Calculated properties

Formula  Space group  Case  Theory  Remark  Result
Pu2Pd2In  P4/mbm  -  LDA+SOC  not the ground state  DOS within ~0.2 eV of E_F 2.673 states/eV per atom; largest single-site spin moment (m_max) 4.491 μB; maximum on-site orbital magnetic moment (absolute value) 2.815 μB
YPdZn intermetallic  P-62m, #189  (10-10) surface plane, film 6.2 angstroms in thickness  DFT-r2SCAN  doubtful  DOS within ~0.2 eV of E_F 0.622 states/eV per atom
Pd4Au3 intermetallic  Immm, #71  -  BEEF-vdW  -  DOS within ~0.2 eV of E_F 1.097 states/eV per atom
SrRuFeGe2  I-4m2  (100) surface, 6.1 Å film  DFT-HSE06  -  DOS within ~0.2 eV of E_F 0.262 states/eV per atom; DOS spin polarization near E_F 24.49 %; largest single-site spin moment (m_max) 3.289 μB
Hf4AuGaN2  P-6m2  -  DFT-HSE06  -  DOS within ~0.2 eV of E_F 0.260 states/eV per atom
La5Se4S(110) surface  I4/mmm, #139  film 12.0 angstroms in thickness  mBEEF  -  DOS within ~0.2 eV of E_F 0.626 states/eV per atom
NiAu2Zn2 intermetallic  C2/m, #12  (001) surface plane, film 5.3 angstroms in thickness  vdW-DF2  -  DOS within ~0.2 eV of E_F 0.418 states/eV per atom
Fe6Ge2P(10-10) surface  P-62m, #189  film 5.5 angstroms in thickness  DFT-r2SCAN  -  DOS within ~0.2 eV of E_F 0.626 states/eV per atom; DOS spin polarization near E_F -31.88 %; largest single-site spin moment (m_max) 2.957 μB
Pt5Zn4Ga intermetallic  P4/mmm, #123  -  DFT-HSE06  -  DOS within ~0.2 eV of E_F 0.191 states/eV per atom
Rh3In4 intermetallic  R-3m, #166  (10-11) surface plane, film 11.5 angstroms in thickness  DFT-HSE06  -  DOS within ~0.2 eV of E_F 0.510 states/eV per atom
copper tin telluride (Cu2SnTe3)  Imm2, #44  (100) surface plane, film 6.5 angstroms in thickness  DFT-r2SCAN  -  DOS within ~0.2 eV of E_F 0.378 states/eV per atom
Mg6IrPd2 intermetallic  P-3m1, #164  (0001) surface plane, film 8.5 angstroms in thickness  SCAN+rVV10  doubtful  DOS within ~0.2 eV of E_F 0.380 states/eV per atom